[r2SCAN+rVV10] model SiOCH: methylated a-SiO2, 2.8 Si-CH3 nm⁻², 1.4 OH nm⁻², reaction O-H* + SiH3(NSi2H6) → O-SiH3* + disilazane, 1.45 nm² cell (remark: one patch of a glass that a learned potential made; the slab may have a lower form): length of the new Si-O bond in the product = 1.64 Å